Simulation summary

r2SCAN+rVV10 run on bare AlN(10-10) surface, band of the umbrella of CH3 bonded to N (mixed with the antisymmetric deformation of CH3 bonded to N; 7 modes per cell) at the reacting site after the step Hf(NMe2)4 → Hf(NMe2)3* + NMe2*, 0.9 nm² surface cell (remark: not checked against measurements; the product may have lower forms) finished: per-cell infrared absorption intensity for light polarized normal to the surface = 2.6 km/mol
GGA-PBEsol run on bare Mo(110) surface, band of the rock of CH3 bonded to C (mixed with the torsion of CH3 bonded to C; skeletal bend at CH bonded to two C and N; the 8th highest in wavenumber of 8 such; one mode per cell) at the reacting site after the step SiH3(NiPr2) → SiH3* + NiPr2*, 1.1 nm² surface cell (remark: not checked against measurements; the product may have lower forms) finished: per-cell infrared absorption intensity for light polarized normal to the surface = 0.0 km/mol
r2SCAN+rVV10 run on GaAs(110) slab with a single H adsorbed on every top-layer As and a single OH on every top-layer Ga, band of the Ga-O stretch of OH bonded to Ga (5 modes per cell) at the reacting site before the step O-H* + MoO2Cl2 → O-MoO2Cl* + HCl, 1.4 nm² surface cell (remark: not checked against measurements) finished: per-cell infrared absorption intensity for light polarized normal to the surface = 83 km/mol
r2SCAN+rVV10 run on silicon (001) (clean, 2x1 reconstruction), band of the scissor of AsH2 bonded to Ge (one mode per cell) at the reacting site after the step AsH3(g) → AsH2* + H* (at neighbouring atoms of two dimers in one row (bare Ge and bare Ge)), 2.4 nm² surface cell (remark: not checked against measurements; the product may have lower forms) finished: per-cell infrared absorption intensity for light polarized normal to the surface = 0.2 km/mol
r2SCAN+rVV10 run on SiO2(101) (α-cristobalite, 4.9 single silanols/nm²), band of the antisymmetric C-H stretch of CH3 bonded to N (the higher in wavenumber of 2 such; 5 modes per cell) at the reacting site after the step O-SiMe3* + Sn(NMe2)4 → O-Sn(NMe2)3* + SiMe3(NMe2) (earlier: SiMe3(NMe2) binds at O-H and loses NMe2 as HNMe2), 1.6 nm² surface cell (remark: not checked against measurements; the product may have lower forms) finished: per-cell infrared absorption intensity for light polarized normal to the surface = 6.0 km/mol
r2SCAN+rVV10 run on InGaZnO4 (amorphous, surface OH: 6.9 nm⁻²), band of the O-H stretch of OH bonded to two Ga (one mode per cell) at the reacting site after the step O-GaMe2* + H2O → O-GaMe(OH)* + CH4 (earlier: GaMe3 binds at O-H and loses Me as CH4), 1.2 nm² surface cell (remark: not checked against measurements; one small patch, and a learned potential made the glass; the product may have lower forms) finished: per-cell infrared absorption intensity for light polarized normal to the surface = 13 km/mol
r2SCAN+rVV10 run on hydroxylated α-Al2O3(0001) (15.3 bridging OH/nm²), band of the O-H stretch of weakly hydrogen-bonded OH bonded to two Al (the lower in wavenumber of 2 such; one mode per cell) at the reacting site before the step O-SiMe3* + Al2Me6 → O-Al2Me5* + SiMe4 (earlier: SiMe3(NMe2) binds at O-H and loses NMe2 as HNMe2), 1.4 nm² surface cell (remark: not checked against measurements) finished: per-cell infrared absorption intensity for light polarized normal to the surface = 13 km/mol
rev-vdW-DF2 run on O/Ru(0001) at θ = 1/4 ML, hcp hollow sites, (2×2), band of the bend of CH bonded to two C and Ru (mixed with the C-C stretch of CH bonded to two C and Ru; the 4th highest in wavenumber of 7 such; 6 modes per cell) at the reacting site after the step RuCp2 → Ru(C5H5)* + C5H5*, 1.0 nm² surface cell (remark: not checked against measurements; another conformer than in r2SCAN+rVV10; the product may have lower forms) finished: per-cell infrared absorption intensity for light polarized normal to the surface = 1.9 km/mol
GGA-PBEsol run on (0001)-oriented β-Si3N4 with 6.0 NH2 and 6.0 NH surface species per nm², band of the twist of NH2 bonded to Hf and Si (mixed with the N-N stretch of NH2 bonded to Hf and N; wag of NH2 bonded to Hf and N; the higher in wavenumber of 2 such; 2 modes per cell) at the reacting site after the step N-HfCl3* + N2H4 → N-HfCl2(NHNH2)* + HCl (earlier: HfCl4 binds at N-H and loses Cl as HCl), 1.5 nm² surface cell (remark: not checked against measurements; the product may have lower forms; rough, from few k-points) finished: infrared intensity per cell, sum of the two in-plane polarizations = 150 km/mol
rev-vdW-DF2 run on bare Ir(111) surface, band of the antisymmetric C-H stretch of CH3 bonded to C (2 modes per cell) at the reacting site after the step Ru(EtCp)2 → C14H17Ru* + H* (Ru(EtCp)2 dissociates at a C-H bond of an ethyl's CH3), 1.0 nm² surface cell (remark: not checked against measurements; the product may have lower forms) finished: per-cell infrared absorption intensity for light polarized normal to the surface = 4.7 km/mol
rev-vdW-DF2 run on HfO2(-111) (monoclinic, hydroxylated, terminal OH 2.3/nm², bridging OH 2.3/nm²), band of the skeletal bend at Mo bonded to Cl and four O (mixed with the skeletal bend at Hf bonded to seven O; one mode per cell) at the reacting site before the step O-H* + O-MoO2Cl* → (O)2MoO2* + HCl (earlier: MoO2Cl2 binds at O-H and loses Cl as HCl), 1.3 nm² surface cell (remark: not checked against measurements; other bonds also changed, which the equation doesn't show; less sure, as it couples to atoms that were held) finished: per-cell infrared absorption intensity for light polarized normal to the surface = 0.2 km/mol
GGA-PBEsol run on H/Si0.75Ge0.25(001)-(2×1) (covered except at the reacting site), band of the Si-Si stretch of SiH3 bonded to Si (mixed with the motion of the slab's own bonds; 2 modes per cell) at the reacting site after the step Si2H6(g) → SiH3* + SiH3* (at the two atoms of one dimer (bare Si and bare Si)), 2.4 nm² surface cell (remark: not checked against measurements; the product may have lower forms; rough, from few k-points) finished: infrared intensity per cell, sum of the two in-plane polarizations = 3.5 km/mol
GGA-PBEsol run on OH-terminated 4H-SiC(0001) (one OH per surface Si atom), band of the Si-O stretch of OH bonded to Hf and Si (2 modes per cell) at the reacting site after the step O-H* + HfCl4 → O-HfCl3* + HCl, 1.0 nm² surface cell (remark: not checked against measurements; an idealized termination; the product may have lower forms; rough, from few k-points) finished: infrared intensity per cell, sum of the two in-plane polarizations = 42 km/mol
r2SCAN+rVV10 run on one-third dissociated H2S monolayer on zinc-blende ZnS(110) (one molecule per surface Zn, fragments SH and H), band of the S-H stretch of weakly hydrogen-bonded SH2 bonded to Zn (the higher in wavenumber of 2 such; one mode per cell) at the reacting site before the step S-H* + MoO2Cl2 → S-MoO2Cl* + HCl, 1.2 nm² surface cell (remark: not checked against measurements) finished: per-cell infrared absorption intensity for light polarized normal to the surface = 23 km/mol